DFT results

At the r²SCAN level, monoclinic Bi₃In₅S₁₂ in C2/m, no. 12 shows an elastic constant (C11) of 60.8 GPa, an elastic constant (C12) of 24.5 GPa, an elastic constant (C13) of 29.4 GPa, an elastic constant (C22) of 107 GPa, an elastic constant (C23) of 34.8 GPa and an elastic constant (C33) of 82.1 GPa.

According to r²SCAN+rVV10, tetragonal Ag₄BaBr₆ in I4̄2m, no. 121 has a hole mass (in the ab plane) of 1.3 m_e and a hole mass (along c) of 7.3 m_e.

At the HSE level, monoclinic C₆H₁₁N₃O₃ in P2₁, no. 4 shows a theoretical band gap of 6.2 eV.

According to r²SCAN, rhombohedral F₆K₂LiSn in R3̄m, no. 166 has a mean electron effective mass of 1.40 m_e.

According to r²SCAN, orthorhombic Al₂Au₃Cu₃ in Pmmm, no. 47 has an interband ε2 (3 eV) of 9.8 and an interband ε2 (5 eV) of 5.4.

At the r²SCAN+rVV10 level, β-O₃TeTl₂ shows a nearest neighbours (Te–O) of 1.88 Å and a nearest neighbours (Tl–O) of 2.48 Å.

According to r²SCAN+rVV10, rhombohedral Ca₂CoIr in R3m, no. 160 has a mean Bader charge (Ca) of 1.08 e, a mean Bader charge (Co) of -0.36 e and a mean Bader charge (Ir) of -1.81 e.

According to r²SCAN, orthorhombic BCaEuO₄ in Pnma, no. 62 has a magnetisation of 0.75 T.

At the r²SCAN+rVV10 level, triclinic C₇H₉FN₂O₂ in P1̄, no. 2 shows a mean Bader basin volume (C) of 7.7 Å³, a mean Bader basin volume (H) of 6.1 Å³, a mean Bader basin volume (O) of 15.7 Å³, a mean Bader basin volume (N) of 14.1 Å³ and a mean Bader basin volume (F) of 15.6 Å³.

According to r²SCAN, Zr2Co2Au in P4/mbm has an absorption of a small sphere in water (400 to 700 nm) of 12 μm²/μm³ and an absorption of a small sphere in water (700 to 1350 nm) of 4.4 μm²/μm³.

According to r²SCAN, monoclinic AgAl₆Ca₂ in C2/m, no. 12 has a theoretical band gap of 0.0 eV.

According to r²SCAN with spin–orbit coupling, orthorhombic Cd₄SSe₃ in Pmn2₁, no. 31 has a valence split off energy of 0.28 eV, a valence spin splitting of 0.00 meV and a conduction spin splitting of 0.00 meV.

According to r²SCAN, orthorhombic In₂PtSc in Cmcm, no. 63 has a volume of 21 Å³/atom.

At the r²SCAN level, tetragonal Ir₂NiZr in P4/mmm, no. 123 shows a wavelength (dip in reflectance) of 570 nm and a reflectance (dip in reflectance) of 53 %.

According to HSE, orthorhombic CaSe₃Sr₂ in Immm, no. 71 has a theoretical band gap of 3.0 eV.

According to r²SCAN, monoclinic F₆FrTl₅ in C2/m, no. 12 has a mean electron effective mass of 0.72 m_e.

According to r²SCAN, hexagonal Ge₂In₃PtPu₃ in P6̄2m, no. 189 has a magnetisation of 0.96 T and a spin polarisation at Fermi level of 92 %.

At the r²SCAN level, tetragonal Au₃Pd₁₂Ta in P4/mmm, no. 123 shows a formation energy of -0.2 eV/atom.

According to r²SCAN+U, tetragonal CuFe₄O₂₀Sr₁₀ in I4/m, no. 87 has a spin polarisation of current of 100 %.

At the r²SCAN level, orthorhombic Pt₂ScSi in Cmcm, no. 63 shows a shear modulus of 78.0 GPa, a Young's modulus of 206 GPa, a Poisson ratio of 0.32, a density of 12.1 g/cm³, a hydrostatic bulk modulus of 187 GPa and a universal anisotropy index of 0.92.

According to r²SCAN, triclinic LaNaO₈Ru₂ in P1, no. 1 has an electron density of states mass of 20 m_e, an effective density of conduction states at 300 K of 2.2e+21 per cm³, a distance to the next conduction band of its spin of 0.02 eV, a hole mass of 16 m_e, a hole density of states mass of 11 m_e and an effective density of valence states at 300 K of 9.7e+20 per cm³.

According to r²SCAN, orthorhombic MgTi₂ in Cmcm, no. 63 (remark: metallic, and in good metals electrons carry most of the heat) has a bulk over shear modulus of 1.81, a longitudinal sound speed of 6.17 km/s, a transverse sound speed of 3.48 km/s, a mean sound speed of 3.87 km/s, a Debye temperature of 433 K and a minimum lattice thermal conductivity of 1.0 W/(m K).

At the r²SCAN+U level, trigonal LaNpO₆Y in P3̄1c, no. 163 shows a mean Bader charge (La) of 2.26 e, a mean Bader charge (Y) of 2.23 e, a mean Bader charge (Np) of 2.80 e and a mean Bader charge (O) of -1.22 e.

According to r²SCAN, Ce2Co12P7 in P-6 has a formation energy of -0.7 eV/atom.